DFT results

compound, symmetry, method, nearest-neighbour Sc–N distance [Å], minimum In–In interatomic distance [Å]
Sc2InN, Cmcm, DFT (r2SCAN), 2.23, 2.82